Computed values

At the r2SCAN+rVV10//rev-vdW-DF2 level, CH3CH2I(ads) on CO-precovered Rh(111) with a CO areal density of 9.9 × 10^14 cm⁻² (surface cell area 1.01 nm²) (remark: the same calculation in rev-vdW-DF2 missed its lab check on clean surfaces; the slab's lower magnetic state isn't used) shows an adsorption energy (negative if bound) of -1.18 eV and a change in adsorption energy from the clean surface (positive if weaker) of 0.38 eV.